Calculated properties

Ru(0001) with adsorbed CC(O)O; r2SCAN+rVV10//rev-vdW-DF2 (remark: the same calculation in rev-vdW-DF2 missed its lab check); formation energy (against CH4(g), H2O(g) and H2(g)) 3.22 eV